DFT results

crystal & space group & case & functional & remark & result \\
\hline
zincblende SiGe & F4̄3m, No. 216 & Re_Si, ordered phase of the alloy, minimum-energy defect configuration at each q & DFT-r2SCAN & not checked against measurements & one third of the trace of the isotropic elastic dipole tensor, Tr(P)/3, in the +1 charge state with the Fermi energy at the valence-band edge (positive if the defect expands the lattice) 2.6 eV \\
Si₃N₄ (amorphous, surface NH₂: 4.3 nm⁻², surface NH: 4.3 nm⁻²) & - & etch step (*N)2SiF2 + HCl(g) → (*N)SiClF2 + *NH (HCl breaking the Si-N back bond; once the site has reacted with 1 HF), Si site with initial bond lengths Si-F 1.59, 1.60 Å and Si-N 1.71, 1.73 Å, breaking the 1.71 Å bond, 1.16 nm² cell & r²SCAN+rVV10 & one patch of a glass that a learned potential made; one site of one small amorphous model; the saddle covers only a later part of the step; the saddle may be that of another motion; the surface is metastable, as it has a lower form & Si-Cl distance at the transition state (a bond that the reaction forms) 2.30 Å; N-H distance at the transition state (a bond that the reaction forms) 1.03 Å; chlorine–hydrogen separation in the transition state for the bond that breaks 2.24 Å; silicon–nitrogen separation in the transition state for the bond that breaks 1.92 Å \\
V_O + 2 H near the a-HfO₂/a-SiO₂ interface & - & 5.5 Å from interface 1 on the amorphous HfO₂ side & TASK & one site in one model; shallow levels aren't counted; the passivant doesn't stay bonded at the defect & most stable defect charge state with the Fermi energy at the amorphous HfO₂ valence-band edge 4 e; stable charge state with the Fermi level at the conduction band minimum of a-HfO₂ 0.00 e \\
hydroxylated anatase TiO₂(001) at a terminal OH coverage of 4.7 nm⁻² & - & surface O atom (bonded to Ti; accepting an H bond from N, accepting an H bond from O; 0.2 Å below the adsorbate-free surface's top heavy atom) beside reacted NEt3 (turned into C6H16N (with H from the slab, with no bond to the surface)), adsorbate coverage of 0.78 per nm² & r²SCAN ΔSCF on r²SCAN+rVV10 geometries & the real surface's full reconstruction is left out; other products may be lower & O 1s core-level binding energy (CLBE, from the surface's pre-adsorption vacuum level, aligned to one measured peak) 535.25 eV; ΔBE(O 1s) vs. the substrate peak -0.41 eV; initial-state contribution to the substrate-referenced oxygen 1s binding-energy shift -0.73 eV; final-state component of the O 1s CLS (referenced to the substrate line) 0.32 eV \\
zinc blende GaN with Be on 12.5% of the cation sites and Hf on 12.5% of the cation sites & - & stress-free, one quasi-random Ga36Be6Hf6N48 cell & r²SCAN+rVV10 & - & cell volume normalized per cation site 22.57 Å³ \\
Rh & Fm-3m & solute Si on the (111) surface, unreconstructed, with the B step (close-packed, with a triangular microfacet), on the vicinal (332) surface with terraces 12.3 Å wide, one Si per 8.0 Å of step, with Si in place of a step-edge Rh atom & DFT-PBEsol & - & height relative to the unrelaxed step edge -0.25 Å; signed horizontal distance from the ideal, unrelaxed step edge (downhill positive) -0.23 Å; shortest silicon-rhodium distance 2.40 Å \\
corundum (Al₂O₃) & - & Cuᵢ–N_O pair, spin-1 center in the +2 charge state, symmetry close to C1 & DFT-HSE06 & - & total net spin on aluminum atoms 0.01 electrons; total net spin on copper atoms 0.90 electrons; total net spin on nitrogen atoms 0.43 electrons; total net spin on oxygen atoms 0.65 electrons \\
TiSi₂(s) growth from the gas-phase reactants TiF₄ + 4 SiCl₄ + 8 H₂ with 2 SiF₂ and 16 HCl as gaseous by-products & - & - & optB88-vdW//rev-vdW-DF2 & this method missed its lab check, putting depositions too far uphill & electronic energy change of the reaction, ΔE 14.93 eV; reaction free energy ΔG(T = 200 °C, p_i = 1 bar for each gas) 10.79 eV; reaction free energy ΔG(T = 300 °C, p_i = 1 bar for each gas) 9.94 eV; reaction free energy ΔG(T = 400 °C, p_i = 1 bar for each gas) 9.10 eV \\
a-SiO₂ with 2.1 OSi(CH3)3 and 2.1 OH per nm² & - & one impact of a neutral 50 eV Ar atom, along the normal, straight-in line passing 1.65 Å from H (z = +1.5 Å) and 0.92 Å from O (z = −1.2 Å), z from the top, slab at 0 K, when the projectile feels its largest force & r²SCAN+rVV10 on r²SCAN geometries & not checked against measurements; one trajectory, not a mean; a learned potential made the glass & P.E. w.r.t. the resting slab and a non-interacting projectile 11.52 eV \\
a shorted capacitor of wurtzite Al0.67Sc0.33N (0001) between Pd(110) electrodes & - & 8 cation planes thick, ordered alloy with zigzag chains of the rarer cation, fcc Pd strained to fit the film, abrupt single-domain model & r²SCAN+rVV10 & not checked against measurements & lower principal misfit strain in the electrode fitted to the film (+ tensile, − compressive) -5.6 %; major principal strain imposed on the electrode to fit the film (positive in tension) 2.2 % \\
antipolar orthorhombic (Pbca) Hf0.5Zr0.5O2 with Sc on 9.38% of the cation sites and P on 9.38% of the cation sites & - & stress-free, one quasi-random Hf13Zr13Sc3P3O64 cell & DFT-PBEsol & not checked against measurements & shortest pseudocubic lattice parameter 4.973 Å; middle pseudocubic lattice parameter 5.080 Å; longest edge of the pseudocubic cell 5.225 Å \\
initially clean Mo(100) with 1.3 N atoms added per nm² & - & recoil ejection of Mo from the surface, outward normal recoil of Mo (9 Mo-Mo, 1 Mo-N surface bonds, depth 0.60 Å below the top atom), cell area 0.79 nm², 0 K & r²SCAN molecular dynamics & this method missed its lab check on differences between elements' cohesive energies; r2SCAN probably overstates the slab's magnetism & minimum recoil kinetic energy needed to escape the surface 6.62 eV; recoil threshold energy normalised by the frozen-atom removal energy 1.02 \\